We ran AM05 on monoclinic Si8GeCSn6 (space group Cm) (remark: doubtful: the cell and its end members may not have kept one structure) and found that its energy of mixing ΔE_mix (reference states: Si4GeSn3 and Si4CSn3, both in space group Pm) is 71.53 meV/atom.